Simulation summary

Q: What does DFT-LDA give for CaMgLa4Zn6 [I4/mmm]?
A: The electronic density of states near the Fermi level (within about 0.4 eV) is 0.781 states/eV per atom and the energy relative to the composition-weighted average of CaLa2Zn3 and MgLa2Zn3 in their P4/mmm forms is -3.260 meV/atom.

Q: What does r²SCAN+D3(BJ) give for a 2D form of TiMo2S5Se [Cm] (1 layer) (remark: doubtful)?
A: The E_vac − E_CBM is 5.90 eV.

Task: estimate the r2SCAN meta-GGA result for Ag2In5 [I4/mmm] (remark: doubtful: the k-mesh, or the interpolation on it, may be too coarse).
Answer: a 3.188 Å and lattice parameter c 32.07 Å

Task: estimate the OFR2 result for a neutral Pb-on-Sn antisite defect (PbSn) (site 1 of 2) in PbSn3Se4 [Cmmm] (32-atom cell, from the pure elements) (remark: doubtful: it includes the strain energy of another functional's geometry).
Answer: defect formation enthalpy ΔHf -0.45 eV

Q: What does HSE06 hybrid DFT give for a neutral Ba vacancy in BaMg2As2O8 [R-3] (52-atom cell, from the pure elements) (remark: doubtful: it includes the strain energy of another functional's geometry)?
A: The defect formation enthalpy ΔHf is 12.55 eV.

Task: estimate the HSE06+D3(BJ) result for a Gd-for-Hf substitution (GdHf) in CdI2-type hafnium(IV) sulfide (1 in 9).
Answer: substitution energy 1.09 eV

Task: estimate the N12 result for a neutral Rh-on-Bi antisite defect (RhBi) in RhBiS2 [R-3m] (28-atom cell).
Answer: electronic density of states near the Fermi level (within about 0.4 eV) 0.299 states/eV per atom

Q: What does SCAN give for the (110) surface of LiScAuAl [F-43m] (9.0 Å film) (remark: doubtful: it includes the strain energy of another functional's geometry)?
A: The surface energy σ is 1.40 J m-2.

Q: What does MACE-MPA-0 (machine-learned potential) give for an Au-for-Pd substitution (AuPd) in MgRh2PdB [P2/m] (1 in 6)?
A: The substitution energy is 0.61 eV.

Q: What does MS1 give for a (11-20)-oriented MgHfAs2 surface [R-3m] (5.7 Å film)?
A: The electron work function is 4.25 eV.

Task: estimate the MS-B86bl result for a (0001)-oriented NiCu2 surface [P-3m1] (12.2 Å film).
Answer: electronic density of states near the Fermi level (within about 0.2 eV) 0.598 states/eV per atom

Q: What does PET-MAD-S 1.6 (machine-learned potential) give for MgScRhPd [F-43m]?
A: The longitudinal wave speed cL in a polycrystal is 4.886 km/s, the shear sound speed (polycrystalline) is 2.424 km/s and the θD from elastic constants is 321.1 K.

Task: estimate the HSE06 hybrid DFT result for ScWN3 [P21/m].
Answer: volume 13.9 Å³/atom

Q: What does GGA-PBEsol give for a neutral Mg vacancy (next to 3 Se and 1 Te) in Mg2Cd4Se3Te3 [Cm] (36-atom cell, from the pure elements)?
A: The defect formation enthalpy ΔHf is 4.03 eV.

Task: estimate the r2SCAN meta-GGA result for a (10-11)-oriented HfFe6Sn6 surface [P6/mmm] (12.2 Å film) (remark: not the ground state).
Answer: net spin moment 1.22 μ_B/atom

Q: What does GGA-PBEsol give for Mg3TiCo3Rh [I212121]?
A: The electronic density of states near the Fermi level (within about 0.4 eV) is 0.989 states/eV per atom and the energy relative to the composition-weighted average of Mg3TiRh4 and Mg3TiCo4 in their P4/mmm forms is 5.638 meV/atom.

Task: estimate the HSE06 hybrid DFT result for a neutral W-on-Al antisite defect (WAl) (site 1 of 2) in WAlN2 [P3m1] (32-atom cell).
Answer: electronic density of states near the Fermi level (within about 0.4 eV) 0.149 states/eV per atom

Task: estimate the r²SCAN+SOC result for Hf2ZrAgN [P4/mmm].
Answer: electronic density of states near the Fermi level (within about 0.4 eV) 0.495 states/eV per atom

Task: estimate the DFT-LDA result for ZrW2MoSe5S3 [Pm].
Answer: electronic density of states near the Fermi level (within about 0.4 eV) 0.324 states/eV per atom

Task: estimate the GGA-PBEsol result for Ti2VSi2 [P4/mbm].
Answer: a 6.438 Å, lattice parameter c 3.433 Å, calculated density 4.734 g/cm³, average nearest-neighbour interatomic distance 2.448 Å and minimum interatomic distance 2.369 Å

Q: What does r²SCAN+rVV10 give for a (110)-oriented RhNi3Al4 surface [P4/mmm] (6.1 Å film) (remark: doubtful: the k-mesh, or the interpolation on it, may be too coarse)?
A: The electron work function is 4.90 eV.

Q: What does HSE06 hybrid DFT give for Ca2Hf3O8 [C2/m]?
A: The calculated lowest direct bandgap is 6.028 eV.

Q: What does BLYP give for a neutral Al vacancy (site 1 of 2) in Ba2Al3 [P-1] (30-atom cell)?
A: The electronic density of states near the Fermi level (within about 0.4 eV) is 0.623 states/eV per atom.

Task: estimate the GGA-PBEsol result for a (100)-cut slab of CaPd4In2 (about 8 Å thick (on the ordered crystal's own axes), with Ga for the outermost In).
Answer: average nearest-neighbour interatomic distance 2.638 Å, vertical distance between the top and bottom atoms 6.249 Å and first-neighbor distance from a substitutional site to the film's host atoms 2.544 Å

Q: What does GGA-PBEsol give for Ta2W4CN5 [P3m1]?
A: The electronic density of states near the Fermi level (within about 0.4 eV) is 0.327 states/eV per atom, the shear modulus (VRH average) is 220.0 GPa, the E_VRH is 555.8 GPa, the single-crystal elastic constant C11 is 700.5 GPa, the single-crystal elastic constant C12 is 200.0 GPa and the single-crystal elastic constant C13 is 229.9 GPa.

Task: estimate the GGA-PBEsol result for spinel magnesium orthogermanate.
Answer: ΔEf -2.45 eV per atom

Q: What does N12 give for Na substituting for Ge in Cu2ZnGeTe4 [I-4] (1 in 4)?
A: The calculated E_LUMO − E_HOMO is 0.000 eV.

Task: estimate the HSE06 hybrid DFT result for a Zn-for-Ge substitution (ZnGe) (next to 4 Ge, 1 Nb, 5 Si and 4 Ti) in Ti3NbGe5Si3 [P2] (1 in 15).
Answer: substitution energy 0.60 eV

Q: What does PET-OMat-S (machine-learned potential) give for a Pd-for-Co substitution (PdCo) (next to 8 Co) in Co3Ga [Fm-3m] (1 in 24)?
A: The substitution energy is 0.15 eV.

Task: estimate the GGA-PBEsol result for a neutral vanadium-site vacancy (v(V)) in Ta3TiVC5 [R3m] (40-atom cell).
Answer: electronic density of states near the Fermi level (within about 0.4 eV) 0.321 states/eV per atom

Q: What does r2SCAN meta-GGA give for a (001)-oriented TiMnSb surface [P4/nmm] (18.1 Å film)?
A: The electronic density of states near the Fermi level (within about 0.2 eV) is 0.434 states/eV per atom.

Q: What does r²SCAN+rVV10 give for VNi [P4/nmm]?
A: The ΔEf is -0.17 eV per atom.